Computed values

HfTi$_2$V$_2$N$_5$ (hafnium titanium vanadium nitride) (Immm, orthorhombic), +4.5% shear strain between [100] and [001] by GGA-PBEsol => mean density of states in a window of roughly ±0.2 eV centred on E$_F$ 0.609 states/eV per atom, strain energy E$_s$ 13.29 meV atom⁻¹, τ 9.923 GPa
PbSiN2 (P3m1), -1% biaxial strain in the (0001) plane by PBE+rVV10L (remark: doubtful) => CBM effective mass 0.57 m₀